Simulation summary

compound & case & functional & remark & result \\
\hline
amorphous HfO2 with 6.7 OH per nm² & reaction O-[C3H9Si]* + HfI4 → O-HfI3* + [C3H9Si]I at a full inhibitor layer of (dimethylamino)trimethylsilane (bound by SiMe3(NMe2) + H* → SiC3H9* + C2H7N; 2.5 per nm²), 1.19 nm² cell & ωB97M-V//r²SCAN+rVV10 & not checked against measurements; one patch of a glass that a learned potential made & transition-state energy (relative to the separated reactants) 0.87 eV; activation barrier (from the adsorbed state) 2.32 eV; reaction energy (from the separated reactants to the adsorbed products) -0.93 eV; reaction energy (from the separated reactants to the separated products) -1.50 eV \\
TiN(100) (clean surface) & reaction [C6H5N]H* + Si2Cl6 → [C6H5N]Si(SiCl3)Cl2* + HCl at a full inhibitor layer of aniline (bound by aniline → C6H6N* + ½ H2; 4.5 per nm²), less one molecule per cell,, 1.78 nm² periodic slab model & r²SCAN+rVV10 & not checked against measurements; from a constrained structure, not a true saddle & transition-state energy (relative to the separated reactants) 0.91 eV; activation barrier (from the adsorbed state) 1.46 eV \\